{"formula": "K2TlW2Mo2O12", "sg": "P-4m2", "case": "double counting: following, kelvin: 600, wavelength: 555", "xc": "r²SCAN+DMFT at 600 K with no U on the anions, paramagnetic, from the conductivity under 0.5 eV", "plasma energy ħω_p from σ_1(ω) below 0.5 eV in dynamical mean-field theory [eV]": 4.25}
{"formula": "TaV3O6", "sg": "R3", "case": "double counting: fixed, bands: r2scan, kelvin: 600, wavelength: 633", "xc": "r²SCAN+DMFT at 600 K with no U on the anions and a fixed double counting, paramagnetic, from the conductivity under 0.5 eV", "remark": "as a metal, which may be false", "plasma energy ħω_p from σ_1(ω) below 0.5 eV in dynamical mean-field theory [eV]": 1.27}
{"formula": "Sr2Ti2O5", "sg": "P4/mmm", "case": "double counting: following, bands: r2scan, kelvin: 600, wavelength: 633", "xc": "r²SCAN+DMFT at 600 K with no U on the anions, paramagnetic, from the conductivity under 0.5 eV", "plasma energy ħω_p from σ_1(ω) below 0.5 eV in dynamical mean-field theory [eV]": 2.96}
{"formula": "Al2Ti5N3", "sg": "R-3m", "xc": "r²SCAN+DMFT at 600 K with no U on the anions, paramagnetic, from the conductivity under 0.5 eV", "plasma energy ħω_p from σ_1(ω) below 0.5 eV in dynamical mean-field theory [eV]": 3.67}
{"formula": "MnSi", "sg": "P4/mmm", "case": "double counting: fixed, bands: r2scan, kelvin: 600, wavelength: 5000", "xc": "r²SCAN+DMFT at 600 K with a fixed double counting, paramagnetic, from the conductivity under 0.5 eV", "plasma energy ħω_p from σ_1(ω) below 0.5 eV in dynamical mean-field theory [eV]": 5.72}
{"formula": "SrLa3Mn4Sn4", "sg": "P4mm", "case": "double counting: fixed, bands: r2scan, kelvin: 600, wavelength: 5000", "xc": "r²SCAN+DMFT at 600 K with a fixed double counting, paramagnetic, from the conductivity under 0.5 eV", "plasma energy ħω_p from σ_1(ω) below 0.5 eV in dynamical mean-field theory [eV]": 2.47}
{"formula": "NiFe2AlTe2", "sg": "P6_3/mmc", "case": "double counting: fixed, bands: r2scan, kelvin: 600, wavelength: 5000", "xc": "r²SCAN+DMFT at 600 K with no U on the anions and a fixed double counting, paramagnetic, from the conductivity under 0.5 eV", "plasma energy ħω_p from σ_1(ω) below 0.5 eV in dynamical mean-field theory [eV]": 3.00}
{"formula": "Mg3Ti4N7", "sg": "R3", "case": "double counting: following, bands: r2scan, kelvin: 600, wavelength: 5000", "xc": "r²SCAN+DMFT at 600 K with no U on the anions, paramagnetic, from the conductivity under 0.5 eV", "plasma energy ħω_p from σ_1(ω) below 0.5 eV in dynamical mean-field theory [eV]": 2.94}
{"formula": "Sr3RuO5", "sg": "P4/mbm", "case": "double counting: following, bands: r2scan, kelvin: 600, wavelength: 633", "xc": "r²SCAN+DMFT at 600 K with no U on the anions, paramagnetic, from the conductivity under 0.5 eV", "plasma energy ħω_p from σ_1(ω) below 0.5 eV in dynamical mean-field theory [eV]": 2.37}
{"formula": "LiMgMn2GeAs", "sg": "P4mm", "case": "double counting: following, bands: r2scan, kelvin: 600, wavelength: 5000", "xc": "r²SCAN+DMFT at 600 K with no U on the anions, paramagnetic, from the conductivity under 0.5 eV", "plasma energy ħω_p from σ_1(ω) below 0.5 eV in dynamical mean-field theory [eV]": 1.69}
{"formula": "DyFe4Te4", "sg": "Cmmm", "case": "double counting: fixed, bands: r2scan, kelvin: 600, wavelength: 5000", "xc": "r²SCAN+DMFT at 600 K with no U on the anions and a fixed double counting, paramagnetic, from the conductivity under 0.5 eV", "plasma energy ħω_p from σ_1(ω) below 0.5 eV in dynamical mean-field theory [eV]": 2.16}
{"formula": "Ca2LaTi3N6", "sg": "Pmmn", "case": "double counting: following, bands: r2scan, kelvin: 600, wavelength: 5000", "xc": "r²SCAN+DMFT at 600 K with no U on the anions, paramagnetic, from the conductivity under 0.5 eV", "plasma energy ħω_p from σ_1(ω) below 0.5 eV in dynamical mean-field theory [eV]": 2.32}
{"formula": "Ti3N3F", "sg": "P4/mmm", "case": "double counting: following, bands: r2scan, kelvin: 600, wavelength: 633", "xc": "r²SCAN+DMFT at 600 K with no U on the anions, paramagnetic, from the conductivity under 0.5 eV", "plasma energy ħω_p from σ_1(ω) below 0.5 eV in dynamical mean-field theory [eV]": 4.58}
{"formula": "Ni3MnSc4O12", "sg": "P-1", "case": "double counting: following, bands: r2scan, kelvin: 600, wavelength: 633", "xc": "r²SCAN+DMFT at 600 K with no U on the anions, paramagnetic, from the conductivity under 0.5 eV", "remark": "as a metal, which may be false", "plasma energy ħω_p from σ_1(ω) below 0.5 eV in dynamical mean-field theory [eV]": 1.21}
{"formula": "Ti4N5", "sg": "I4/m", "case": "double counting: following, bands: r2scan, kelvin: 600, wavelength: 5000", "xc": "r²SCAN+DMFT at 600 K with no U on the anions, paramagnetic, from the conductivity under 0.5 eV", "plasma energy ħω_p from σ_1(ω) below 0.5 eV in dynamical mean-field theory [eV]": 3.56}
{"formula": "Sc2TiN3", "sg": "I4/mmm", "case": "double counting: following, bands: r2scan, kelvin: 600, wavelength: 633", "xc": "r²SCAN+DMFT at 600 K with no U on the anions, paramagnetic, from the conductivity under 0.5 eV", "plasma energy ħω_p from σ_1(ω) below 0.5 eV in dynamical mean-field theory [eV]": 4.80}
{"formula": "MnFeB3", "sg": "Cmcm", "xc": "r²SCAN+DMFT at 600 K with a fixed double counting, paramagnetic, from the conductivity under 0.5 eV", "plasma energy ħω_p from σ_1(ω) below 0.5 eV in dynamical mean-field theory [eV]": 3.84}
{"formula": "NaMn2Te3", "sg": "P-3m1", "case": "double counting: following, bands: r2scan, kelvin: 600, wavelength: 5000", "xc": "r²SCAN+DMFT at 600 K with no U on the anions, paramagnetic, from the conductivity under 0.5 eV", "plasma energy ħω_p from σ_1(ω) below 0.5 eV in dynamical mean-field theory [eV]": 2.38}
{"formula": "Mn3Fe2Ge3", "sg": "P6_3/mcm", "case": "double counting: fixed, kelvin: 600, wavelength: 532", "xc": "r²SCAN+DMFT at 600 K with a fixed double counting, paramagnetic, from the conductivity under 0.5 eV", "plasma energy ħω_p from σ_1(ω) below 0.5 eV in dynamical mean-field theory [eV]": 3.45}
{"formula": "Mn2BiTe", "sg": "P4/nmm", "case": "double counting: fixed, bands: r2scan, kelvin: 600, wavelength: 5000", "xc": "r²SCAN+DMFT at 600 K with no U on the anions and a fixed double counting, paramagnetic, from the conductivity under 0.5 eV", "plasma energy ħω_p from σ_1(ω) below 0.5 eV in dynamical mean-field theory [eV]": 2.35}
{"formula": "La6Co2Ga", "sg": "Immm", "case": "double counting: fixed, kelvin: 600, wavelength: 555", "xc": "r²SCAN+DMFT at 600 K with a fixed double counting, paramagnetic, from the conductivity under 0.5 eV", "plasma energy ħω_p from σ_1(ω) below 0.5 eV in dynamical mean-field theory [eV]": 3.56}